DFT results

[HSE06 on r²SCAN geometries] low-density a-InGaZnO₄ model with ρ = 5.53 g·cm⁻³, Ga atom (bonded to 5 O at 1.91 to 1.99 Å), defect-free, quenched sample 2 (remark: such values missed their lab check; a learned potential made the glass): ⁷¹Ga quadrupolar coupling constant C_Q = 16.2 MHz
[rev-vdW-DF2] SiH₂CH₃(a) → CH₃(a) + SiH₂(a) at the Si-terminated Mo₅Si₃(110) surface (remark: this method missed its lab check): E_TS − E_IS, with the adsorbed reactant as initial state = 1.75 eV
[PBE0-D3(BJ)/SMD//B3LYP-D4] Si-H bond cleavage in SiH(SiH₃)₂-H (Si cluster model) by aqueous HCl, 3 further explicit waters, etchant at 1 mol/L, its parts already together, direct path with no adduct (remark: this method missed its lab check): Gibbs free energy barrier at 25 °C (largest rise from the reactants or any preceding minimum) = 101.0 kJ/mol, log10 of the reaction rate per bond in 1/s from the Eyring equation at 25 °C with the preassociated etchant complex at 1 M = -4.9
[ωB97M-V//ωB97X-D3(BJ)] the gas-phase dissociative electron attachment e⁻ + HOCH2CH2OH → CH2CH2OH + OH⁻, parent molecule: ethylene glycol (remark: not checked against measurements): 0 K thermochemical threshold energy = 2.34 eV
[DD-r²SCAN] MgO (#225), oxygen self-interstitial, in its lowest form at each charge (remark: not checked against measurements): lowest principal elastic dipole moment at charge 0 (positive sign: defect expands the lattice) = 11.2 eV, intermediate eigenvalue of the elastic dipole tensor in charge state 0 (positive for lattice expansion) = 11.2 eV, P_1 in the 0 charge state (elastic dipole principal values ordered P_1 ≥ P_2 ≥ P_3, positive for dilatation of the crystal) = 22.6 eV
[RPBE] Ta at the Σ11 (332)[11̄0] STGB in bcc Mo, one solute atom per 0.93 nm² (remark: the same calculation in r2SCAN missed its lab check): ΔE_seg for the most stable segregation site, bulk Mo substitutional reference (negative = attractive) = -0.11 eV
[DD-r²SCAN] wurtzite AlN (P63mc), B on Al's site next to Si on Al's site, in its lowest form at each charge (remark: not checked against measurements): relaxation volume in charge state -1 with the Fermi level at the valence band maximum = -4.7 Å³, relaxation volume in charge state -1 with the Fermi level at the conduction band minimum = -11.7 Å³, biaxial strain coefficient of the formation energy ((001) plane, tensile strain positive) in charge state -1, Fermi energy at the valence-band maximum = -1 meV/%, strain sensitivity of the defect formation energy under [100] uniaxial tensile stress, signed minimum over orientations (q = -1, Fermi level at VBM) = -61 meV/%, max ∂E_form/∂ε for [100] uniaxial stress, tension positive, maximum taken over orientations, charge state q = -1, ε_F = VBM = 92 meV/%
[r²SCAN+rVV10] polar o-ZrO₂ (Pca21) with 12.5% Y on the cation sublattice, 3.12% compensating vacancies on the O sublattice and sequential dopant filling of neighboring cation planes normal to the a axis, stress-free, Zr28Y4O62 cell (remark: the polar phase is strongly distorted): volume per cation = 34.41 Å³, mean displacement of the anions along the polar axis from the cubic fluorite positions = 0.172 angstrom
[LAK on r²SCAN geometries] amorphous In-Ga oxide (In:Ga = 1:2), In atom (neighbours O at 2.01, 2.03, 2.05, 2.27 and 2.31 Å; nearest metal Ga at 3.00 Å; 5.1 Å from the defect) at an O vacancy (charge +1; the missing O was bonded to 3 Ga; nearest metals Ga at 1.8 Å, Ga at 2.0 Å, Ga at 2.2 Å, In at 3.3 Å and Ga at 3.4 Å) (remark: a learned potential made the glass; this form is never the stable one in HSE06): s-channel spin population in the atom's projector augmented-wave sphere = 0.001 electrons, p contribution to the atom's net spin in its projector augmented-wave (PAW) sphere = 0.001 electrons, d contribution to the atomic spin moment inside the PAW sphere = 0.001 electrons
[HSE06 hybrid DFT] α-Al₂O₃, Pᵢ migration, path: the lowest for long-range travel, charge -1 (remark: a rival form or path lies close; not checked against measurements): migration volume ΔV_m = ∂E_m/∂P = 6.2 Å³, rate of change of the diffusion barrier with equibiaxial tensile strain in the (001) plane = 53 meV/%, smallest signed change in migration barrier per unit tensile strain over all orientations, uniaxial stress along [100] = -18 meV/%, upper limit over orientations of the slope of hopping barrier versus tensile strain, uniaxial loading along [100] = 56 meV/%
[RPBE on rescaled r²SCAN geometries] Ni₂Si (#62), C bound to the Ni vacancy, the lowest of the inequivalent Ni sites, C next to 3 Ni and 3 Si (remark: not checked against measurements): E_b of interstitial C to the vacancy (no ZPE, E_b > 0 for attraction) = 0.28 eV, E_b(C–vacancy) for interstitial C (positive = bound, incl. r²SCAN ZPE) = 0.31 eV
[r²SCAN molecular dynamics] clean Ru(0001) surface, one impact of a neutral 5 eV H atom, incident along the normal, aimed at a point 0.1 Å from the highest Ru atom, on a line that passes 0.10 Å from Ru at the top and 1.48 Å from Ru 2.0 Å below the top, slab at 0 K, depths below the host's highest atom, negative above it (remark: one trajectory, not a mean; leaves out the loss to the electrons, which may be larger): distance between the projectile and the closest atom at time 10.3 fs = 2.43 angstrom
[B2GP-PLYP-D3(BJ)//ωB97X-D3(BJ)] gaseous ZrFCl2, name: dichlorofluorozirconium (remark: not checked against measurements; a ground state's spin is unsure): adiabatic electron affinity E_ea = 1.25 eV, vertical electron detachment energy of the anion = 1.33 eV
[RPBE on rescaled r²SCAN geometries] NiSi₂ (#225), unsupported (111) film with a thickness of 1.24 nm, made, 12 atomic layers, both faces Si-terminated and cut 0.78 Å above the next Ni layer, 300 K, current along [10-1] (remark: not checked against measurements): width-normalised ballistic conductance for a chemical potential shift of -0.2 eV = 6.36 G₀/nm, width-normalised ballistic conductance for a chemical potential shift of -0.1 eV = 7.00 G₀/nm, width-normalised ballistic conductance for a chemical potential shift of +0.1 eV = 9.80 G₀/nm, width-normalised ballistic conductance for a chemical potential shift of +0.2 eV = 9.89 G₀/nm
[HSE06-D3(BJ) on r²SCAN+rVV10 geometries] 5-layer stack of BN in Ab Ca Ac Ca Ab stacking, sites lettered from the bottom, anions in capitals (remark: not checked against measurements): ΔV (top vacuum − bottom vacuum) = 0.0 mV, P_2D (out of plane, positive upward) = 0.000 pC/m
[LAK on r²SCAN geometries] a-In–Ga–Zn–O with cation ratio In:Ga:Zn = 3:2:1, O atom (bonded to 1 In, 1 Ga and 1 Zn; 3.38 Å from the defect) at interstitial H (charge -1; as H on metal; nearest metals In at 1.9 Å, In at 2.0 Å, Ga at 2.8 Å, Ga at 3.0 Å and In at 3.5 Å) (remark: such values missed their lab check; a learned potential made the glass; the structure isn't a minimum in HSE06; usually not the lowest form at this charge; the sign means little, as η is near 1): C_Q (e²qQ/h) of ¹⁷O = -4.78 MHz